First-principles data

| crystal | space group | functional | result |
|---|---|---|---|
| LaGaTeO₆ | P3̄1c, no. 163 | r²SCAN | lanthanum phonon band centre 119 cm-1; gallium phonon band centre 237 cm-1; tellurium phonon band centre 262 cm-1; oxygen phonon band centre 453 cm-1 |
| LaCoC₂ | Cc, no. 9 | r²SCAN | mean phonon frequency 386 cm-1; equivalent Debye temperature for the first phonon frequency moment 740 K; maximum phonon gap width Δω_max 749 cm-1; vibrational zero-point energy 71.8 meV atom⁻¹; mass-specific isochoric heat capacity at 298 K 0.340 J g⁻¹ K⁻¹ |